Simulation summary

With a learned potential, on a structure that the potential relaxed and DFT didn't, we obtain for Ni3O20W7 in Cmmm a mean atomic volume of the structure optimised with a machine-learned potential and not with DFT of 10.65 Å³ per atom, a formation energy from a machine-learning potential on its own relaxed structure without DFT relaxation of -1.954 eV atom⁻¹ and a MLIP energy above competing phases (MLIP-relaxed structure, no DFT relaxation) of 50 meV per atom.

With a learned potential, on a structure that the potential relaxed and DFT didn't, we obtain for Hf3Se8Zn2 in P4332 a mean atomic volume of the structure optimised with a machine-learned potential and not with DFT of 24.53 Å³ per atom, a formation energy from a machine-learning potential on its own relaxed structure without DFT relaxation of -1.239 eV atom⁻¹ and a MLIP energy above competing phases (MLIP-relaxed structure, no DFT relaxation) of 115 meV per atom.

Calculations on Be27S26 in F-43m with a learned potential, on a structure that the potential relaxed and DFT didn't yield a mean atomic volume of the structure optimised with a machine-learned potential and not with DFT of 14.24 Å³ per atom, a formation energy from a machine-learning potential on its own relaxed structure without DFT relaxation of -1.236 eV atom⁻¹ and a MLIP energy above competing phases (MLIP-relaxed structure, no DFT relaxation) of 56 meV per atom.

With a learned potential, on a structure that the potential relaxed and DFT didn't, we obtain for CsBa3Pt2Au4Zn2 in P-3m1 a mean atomic volume of the structure optimised with a machine-learned potential and not with DFT of 27.49 Å³ per atom, a formation energy from a machine-learning potential on its own relaxed structure without DFT relaxation of -0.478 eV atom⁻¹ and a MLIP energy above competing phases (MLIP-relaxed structure, no DFT relaxation) of 128 meV per atom.

With a learned potential, on a structure that the potential relaxed and DFT didn't, we obtain for Cu2GeHgTe4 in P21/m a mean atomic volume of the structure optimised with a machine-learned potential and not with DFT of 27.49 Å³ per atom, a formation energy from a machine-learning potential on its own relaxed structure without DFT relaxation of -0.081 eV atom⁻¹ and a MLIP energy above competing phases (MLIP-relaxed structure, no DFT relaxation) of 81 meV per atom.

With a learned potential, on a structure that the potential relaxed and DFT didn't, we obtain for Cu3N16Zr11 in P-3m1 a mean atomic volume of the structure optimised with a machine-learned potential and not with DFT of 13.59 Å³ per atom, a formation energy from a machine-learning potential on its own relaxed structure without DFT relaxation of -1.294 eV atom⁻¹ and a MLIP energy above competing phases (MLIP-relaxed structure, no DFT relaxation) of 157 meV per atom.

Calculations on Ge2YZr in Amm2 with a learned potential, on a structure that the potential relaxed and DFT didn't yield a mean atomic volume of the structure optimised with a machine-learned potential and not with DFT of 20.25 Å³ per atom, a formation energy from a machine-learning potential on its own relaxed structure without DFT relaxation of -0.872 eV atom⁻¹ and a MLIP energy above competing phases (MLIP-relaxed structure, no DFT relaxation) of 45 meV per atom.

With a learned potential, on a structure that the potential relaxed and DFT didn't, we obtain for Cu3La4O12W in R-3c a mean atomic volume of the structure optimised with a machine-learned potential and not with DFT of 12.38 Å³ per atom, a formation energy from a machine-learning potential on its own relaxed structure without DFT relaxation of -2.591 eV atom⁻¹ and a MLIP energy above competing phases (MLIP-relaxed structure, no DFT relaxation) of 63 meV per atom.

With a learned potential, on a structure that the potential relaxed and DFT didn't, we obtain for Ca4Ge3Zr in P-31m a mean atomic volume of the structure optimised with a machine-learned potential and not with DFT of 25.58 Å³ per atom, a formation energy from a machine-learning potential on its own relaxed structure without DFT relaxation of -0.580 eV atom⁻¹ and a MLIP energy above competing phases (MLIP-relaxed structure, no DFT relaxation) of 132 meV per atom.

Calculations on As2CV2 in P-3m1 with a learned potential, on a structure that the potential relaxed and DFT didn't yield a mean atomic volume of the structure optimised with a machine-learned potential and not with DFT of 14.37 Å³ per atom, a formation energy from a machine-learning potential on its own relaxed structure without DFT relaxation of -0.388 eV atom⁻¹ and a MLIP energy above competing phases (MLIP-relaxed structure, no DFT relaxation) of 110 meV per atom.

Calculations on O7SrZr3 in Cmcm with a learned potential, on a structure that the potential relaxed and DFT didn't yield a mean atomic volume of the structure optimised with a machine-learned potential and not with DFT of 12.80 Å³ per atom, a formation energy from a machine-learning potential on its own relaxed structure without DFT relaxation of -3.689 eV atom⁻¹ and a MLIP energy above competing phases (MLIP-relaxed structure, no DFT relaxation) of 65 meV per atom.

With a learned potential, on a structure that the potential relaxed and DFT didn't, we obtain for B16Mo6Pt2ScTi7 in Pmmm a mean atomic volume of the structure optimised with a machine-learned potential and not with DFT of 10.32 Å³ per atom, a formation energy from a machine-learning potential on its own relaxed structure without DFT relaxation of -0.834 eV atom⁻¹ and a MLIP energy above competing phases (MLIP-relaxed structure, no DFT relaxation) of 30 meV per atom.

With a learned potential, on a structure that the potential relaxed and DFT didn't, we obtain for CuHf15N16Y8 in Pmm2 a mean atomic volume of the structure optimised with a machine-learned potential and not with DFT of 15.22 Å³ per atom, a formation energy from a machine-learning potential on its own relaxed structure without DFT relaxation of -1.453 eV atom⁻¹ and a MLIP energy above competing phases (MLIP-relaxed structure, no DFT relaxation) of 141 meV per atom.

With a learned potential, on a structure that the potential relaxed and DFT didn't, we obtain for N4Sc2Sn2Ta3 in P63/mmc a mean atomic volume of the structure optimised with a machine-learned potential and not with DFT of 13.92 Å³ per atom, a formation energy from a machine-learning potential on its own relaxed structure without DFT relaxation of -1.239 eV atom⁻¹ and a MLIP energy above competing phases (MLIP-relaxed structure, no DFT relaxation) of 109 meV per atom.

With a learned potential, on a structure that the potential relaxed and DFT didn't, we obtain for NaLiSrRuSi in P4/nmm a mean atomic volume of the structure optimised with a machine-learned potential and not with DFT of 25.47 Å³ per atom, a formation energy from a machine-learning potential on its own relaxed structure without DFT relaxation of -0.290 eV atom⁻¹ and a MLIP energy above competing phases (MLIP-relaxed structure, no DFT relaxation) of 44 meV per atom.

With a learned potential, on a structure that the potential relaxed and DFT didn't, we obtain for BaGe2Tc4Ti6 in P4/mmm a mean atomic volume of the structure optimised with a machine-learned potential and not with DFT of 18.39 Å³ per atom, a formation energy from a machine-learning potential on its own relaxed structure without DFT relaxation of -0.498 eV atom⁻¹ and a MLIP energy above competing phases (MLIP-relaxed structure, no DFT relaxation) of 54 meV per atom.

With a learned potential, on a structure that the potential relaxed and DFT didn't, we obtain for Al9Co2K in P6/mmm a mean atomic volume of the structure optimised with a machine-learned potential and not with DFT of 17.59 Å³ per atom, a formation energy from a machine-learning potential on its own relaxed structure without DFT relaxation of -0.295 eV atom⁻¹ and a MLIP energy above competing phases (MLIP-relaxed structure, no DFT relaxation) of -1 meV per atom.

Calculations on C3Ta2W in P63/mmc with a learned potential, on a structure that the potential relaxed and DFT didn't yield a mean atomic volume of the structure optimised with a machine-learned potential and not with DFT of 10.72 Å³ per atom, a formation energy from a machine-learning potential on its own relaxed structure without DFT relaxation of -0.448 eV atom⁻¹ and a MLIP energy above competing phases (MLIP-relaxed structure, no DFT relaxation) of 106 meV per atom.

With a learned potential, on a structure that the potential relaxed and DFT didn't, we obtain for AgPbZr6 in P-6m2 a mean atomic volume of the structure optimised with a machine-learned potential and not with DFT of 21.72 Å³ per atom, a formation energy from a machine-learning potential on its own relaxed structure without DFT relaxation of -0.085 eV atom⁻¹ and a MLIP energy above competing phases (MLIP-relaxed structure, no DFT relaxation) of 79 meV per atom.

Calculations on LuWN3 in Iba2 with a learned potential, on a structure that the potential relaxed and DFT didn't yield a mean atomic volume of the structure optimised with a machine-learned potential and not with DFT of 12.78 Å³ per atom, a formation energy from a machine-learning potential on its own relaxed structure without DFT relaxation of -0.972 eV atom⁻¹ and a MLIP energy above competing phases (MLIP-relaxed structure, no DFT relaxation) of 43 meV per atom.

With a learned potential, on a structure that the potential relaxed and DFT didn't, we obtain for GdBi11S6O30 in P1 a mean atomic volume of the structure optimised with a machine-learned potential and not with DFT of 13.87 Å³ per atom, a formation energy from a machine-learning potential on its own relaxed structure without DFT relaxation of -1.431 eV atom⁻¹ and a MLIP energy above competing phases (MLIP-relaxed structure, no DFT relaxation) of 99 meV per atom.

Calculations on BaRe2B2 in I4/mmm with a learned potential, on a structure that the potential relaxed and DFT didn't yield a mean atomic volume of the structure optimised with a machine-learned potential and not with DFT of 18.71 Å³ per atom, a formation energy from a machine-learning potential on its own relaxed structure without DFT relaxation of 0.014 eV atom⁻¹ and a MLIP energy above competing phases (MLIP-relaxed structure, no DFT relaxation) of 269 meV per atom.

With a learned potential, on a structure that the potential relaxed and DFT didn't, we obtain for CuNTi2 in P63/mmc a mean atomic volume of the structure optimised with a machine-learned potential and not with DFT of 12.42 Å³ per atom, a formation energy from a machine-learning potential on its own relaxed structure without DFT relaxation of -0.894 eV atom⁻¹ and a MLIP energy above competing phases (MLIP-relaxed structure, no DFT relaxation) of 107 meV per atom.

With a learned potential, on a structure that the potential relaxed and DFT didn't, we obtain for MoZn4In8Sn3Sb15Te in Pm a mean atomic volume of the structure optimised with a machine-learned potential and not with DFT of 31.11 Å³ per atom, a formation energy from a machine-learning potential on its own relaxed structure without DFT relaxation of -0.056 eV atom⁻¹ and a MLIP energy above competing phases (MLIP-relaxed structure, no DFT relaxation) of 121 meV per atom.

Calculations on Cu2O11Si5 in P2221 with a learned potential, on a structure that the potential relaxed and DFT didn't yield a mean atomic volume of the structure optimised with a machine-learned potential and not with DFT of 15.41 Å³ per atom, a formation energy from a machine-learning potential on its own relaxed structure without DFT relaxation of -2.718 eV atom⁻¹ and a MLIP energy above competing phases (MLIP-relaxed structure, no DFT relaxation) of 31 meV per atom.

Calculations on Ba2Nb2O9RhTl in P-3m1 with a learned potential, on a structure that the potential relaxed and DFT didn't yield a mean atomic volume of the structure optimised with a machine-learned potential and not with DFT of 13.06 Å³ per atom, a formation energy from a machine-learning potential on its own relaxed structure without DFT relaxation of -2.556 eV atom⁻¹ and a MLIP energy above competing phases (MLIP-relaxed structure, no DFT relaxation) of 19 meV per atom.

Calculations on B7Ni8 in C2 with a learned potential, on a structure that the potential relaxed and DFT didn't yield a mean atomic volume of the structure optimised with a machine-learned potential and not with DFT of 8.15 Å³ per atom, a formation energy from a machine-learning potential on its own relaxed structure without DFT relaxation of -0.180 eV atom⁻¹ and a MLIP energy above competing phases (MLIP-relaxed structure, no DFT relaxation) of 76 meV per atom.

With a learned potential, on a structure that the potential relaxed and DFT didn't, we obtain for Bi4Cr6O19 in I23 a mean atomic volume of the structure optimised with a machine-learned potential and not with DFT of 11.05 Å³ per atom, a formation energy from a machine-learning potential on its own relaxed structure without DFT relaxation of -1.576 eV atom⁻¹ and a MLIP energy above competing phases (MLIP-relaxed structure, no DFT relaxation) of 139 meV per atom.

With a learned potential, on a structure that the potential relaxed and DFT didn't, we obtain for BiCaN in P4/nmm a mean atomic volume of the structure optimised with a machine-learned potential and not with DFT of 20.58 Å³ per atom, a formation energy from a machine-learning potential on its own relaxed structure without DFT relaxation of -0.551 eV atom⁻¹ and a MLIP energy above competing phases (MLIP-relaxed structure, no DFT relaxation) of 89 meV per atom.

Calculations on BiO6V3 in Pnma with a learned potential, on a structure that the potential relaxed and DFT didn't yield a mean atomic volume of the structure optimised with a machine-learned potential and not with DFT of 11.20 Å³ per atom, a formation energy from a machine-learning potential on its own relaxed structure without DFT relaxation of -2.197 eV atom⁻¹ and a MLIP energy above competing phases (MLIP-relaxed structure, no DFT relaxation) of 62 meV per atom.

With a learned potential, on a structure that the potential relaxed and DFT didn't, we obtain for AgAs4CuY3 in R3m a mean atomic volume of the structure optimised with a machine-learned potential and not with DFT of 21.76 Å³ per atom, a formation energy from a machine-learning potential on its own relaxed structure without DFT relaxation of -1.114 eV atom⁻¹ and a MLIP energy above competing phases (MLIP-relaxed structure, no DFT relaxation) of 99 meV per atom.

With a learned potential, on a structure that the potential relaxed and DFT didn't, we obtain for Ga2Ni3Si in P4/mmm a mean atomic volume of the structure optimised with a machine-learned potential and not with DFT of 11.66 Å³ per atom, a formation energy from a machine-learning potential on its own relaxed structure without DFT relaxation of -0.417 eV atom⁻¹ and a MLIP energy above competing phases (MLIP-relaxed structure, no DFT relaxation) of 81 meV per atom.